* amorphous SiO2 with 4.1 OH per nm², band of the bend of OH bonded to Si (mixed with the motion of the slab's own bonds; the 3rd highest in wavenumber of 3 such; one mode per cell) at the reacting site before the step O-H* + SiMe3(OEt) → O-SiMe2(OEt)* + CH4, 1.5 nm² cell: PBEsol (remark: not checked against measurements; one small patch, and a learned potential made the glass; less sure, as it couples to atoms that were held) IR band intensity per simulation cell (electric field along the surface normal) 14 km/mol